DFT results

KCdSb [P4/nmm]; DFT-PBEsol; heat of formation -0.4 eV atom⁻¹
Cd4S3Se [Cm]; DFT-PBEsol; heat of formation -0.6 eV atom⁻¹
KAgPbF6 [P312]; DFT (r2SCAN); heat of formation -2.2 eV atom⁻¹
In2Cu3Au [Amm2, orthorhombic]; MACE-MPA-0 (machine-learned potential); heat of formation 0.0 eV atom⁻¹